First-principles data

crystal  system  theory  remark  result
elementary step C2H5* + * → C2H4* + H* on Ir(100)  -  optB88-vdW//rev-vdW-DF2  the same calculation in rev-vdW-DF2 missed its lab check  activation barrier relative to the adsorbed reactant 0.35 eV
reaction Hf(NH2)(Cp)* → Hf(NH2)* + (Cp)* on Hf/N-terminated HfN(100)  -  RPBE//rev-vdW-DF2  the saddle has no imaginary mode on a rigid slab; close to its periodic image, so may depend on the cell's size; DFT didn't follow the whole path  activation barrier relative to the adsorbed reactant 1.96 eV
the reaction Mo(CH2CHCH2)Cp(CO)2* → Mo(CH2CCH2)Cp(CO)2* + H* on Mo(321) precovered with 10.8 NH per nm²  1.67 nm² cell  rev-vdW-DF2  this method missed its lab check on clean surfaces' barriers; an adsorbed state may be short-lived; it may split as it lands  activation barrier relative to the adsorbed reactant 1.11 eV
dissociation of Ni(cyclo[CCHCHCHCH])(CH2CHCH2)* into Ni(CH2CHCH2)* and cyclo[CCHCHCHCH]* on the Al-terminated NiAl(100) surface  -  RPBE//rev-vdW-DF2  an adsorbate's ring lies on the surface, and has nearly left its metal; the saddle has no imaginary mode on a rigid slab; close to its periodic image, so may depend on the cell's size  activation barrier relative to the adsorbed reactant 0.51 eV
the reaction SiCl2N(CH3)2* → N(CH3)2* + SiCl2* on Ni/Si-terminated NiSi(010) (axes b < a < c)  -  RPBE//rev-vdW-DF2  -  activation barrier relative to the adsorbed reactant 0.57 eV
dissociation of adsorbed cyclo[CH(SiH3)CHCHCHCH] into adsorbed Cp and SiH3 on the Si-terminated HfSi(210) surface (lattice parameters b < c < a)  -  RPBE//rev-vdW-DF2  -  activation barrier relative to the adsorbed reactant 0.42 eV; Ea,app (from the gas-phase reactant) -0.18 eV
reaction Si2Cl6* → 2 SiCl3* on Si-terminated IrSi(011) (axes b < a < c) precovered with 19.1 Ir per nm²  cell cross-section 1.57 nm^2  r2SCAN+rVV10//rev-vdW-DF2  the same calculation in rev-vdW-DF2 missed its lab check on clean surfaces' barriers; the surface itself rearranges; DFT didn't follow the whole path; the saddle is mainly another motion than the bond's breaking  activation barrier relative to the adsorbed reactant 0.69 eV
decomposition of adsorbed CCC to adsorbed C2 and adsorbed atomic carbon on Co/Si-terminated CoSi2(110)  -  rev-vdW-DF2  this method missed its lab check  activation barrier relative to the adsorbed reactant 1.83 eV
reaction Si2Cl6* → 2 SiCl3* on Si/Ti-terminated C54-TiSi2(131) (axes a < b < c)  -  r2SCAN+rVV10//rev-vdW-DF2  the same calculation in rev-vdW-DF2 missed its lab check; the path may rise further; only an estimate, as no saddle converged  activation barrier relative to the adsorbed reactant 0.52 eV; Ea,app (from the gas-phase reactant) -0.69 eV
reaction SiCl* → Cl* + Si* on Si-terminated NbSi2(10-12) precovered with 3.9 N per nm²  cell cross-section 1.53 nm^2  r2SCAN+rVV10//rev-vdW-DF2  the same calculation in rev-vdW-DF2 missed its lab check on clean surfaces' barriers; the surface itself rearranges; the layer has a lower arrangement that the search missed; the search may have missed a lower arrangement of the layer  activation barrier relative to the adsorbed reactant 0.61 eV
the reaction CN* → C* + N* on Al/Co-terminated CoAl(110) precovered with 4.4 N per nm²  0.91 nm² cell  optB88-vdW//rev-vdW-DF2  the same calculation in rev-vdW-DF2 missed its lab check on clean surfaces' barriers; the surface itself rearranges  activation barrier relative to the adsorbed reactant 1.98 eV; ΔETS relative to the clean surface (gas-phase reference for both) 0.27 eV
the reaction RhCl(CO)2* → RhCl(CO)* + CO* on Si-terminated MnP-type RhSi(011) (axes b < a < c) precovered with 7.6 I per nm²  1.58 nm² cell  RPBE//rev-vdW-DF2  the layer rearranges into a higher form than its reference, and a lower one may exist  activation barrier relative to the adsorbed reactant 2.45 eV; Ea,app (from the gas-phase reactant) 2.13 eV
transfer of one H atom from adsorbed cyclo[CH2CH2CH2CH2CH2] to the surface, giving cyclo[CH2CH2CH2CH2CH]*, on the aluminum-terminated (10-11) facet of Ni2Al3  -  rev-vdW-DF2  this method missed its lab check  activation barrier relative to the adsorbed reactant 0.96 eV; Ea,app (from the gas-phase reactant) 0.54 eV
the reaction Al(C2H5)2(Cp)* → Al(C2H5)2* + (Cp)* on Al/Sc-terminated Al3Sc(111)  -  r2SCAN+rVV10//rev-vdW-DF2  the same calculation in rev-vdW-DF2 missed its lab check; an adsorbate's ring lies on the surface, and has nearly left its metal  activation barrier relative to the adsorbed reactant 0.25 eV
the reaction CH3N(CH)CH2* → CH3N(CH)CH* + H* on Al/Ru-terminated RuAl(110)  -  r2SCAN+rVV10//rev-vdW-DF2  the same calculation in rev-vdW-DF2 missed its lab check; the slab's lower magnetic state isn't used  activation barrier relative to the adsorbed reactant 0.13 eV
dissociation of adsorbed CCHCHCHCHC into adsorbed CCHCHCCHC and H on Mo/Si-terminated tetragonal MoSi2(110)  -  rev-vdW-DF2  this method missed its lab check; the barrier may be too low, as DFT didn't follow the whole path  activation barrier relative to the adsorbed reactant 0.97 eV